{"compound": "VBaN₃", "space_group": "Cmcm, no. 63", "system": "at 4 GPa", "method": "DFT-PBEsol", "volume per atom [Å^3/atom]": 14.7}